1. β-Si3N4(10-10) surface with 4.5 NH2 groups and 4.5 NH groups per nm², etch step (*N)SiF3 + HF(g) → *NH + SiF4(g) (HF breaking the last Si-N back bond; once the site has reacted with 2 HF; the site also has a dative bond to *NH2), cell area 1.32 nm²: r2SCAN+rVV10 (remark: charges from the smooth valence density) q_Bader(reacting Si) at the TS 3.24 e, q_Bader(reacting F) at the TS -0.82 e, q_Bader(reacting H) at the TS 0.71 e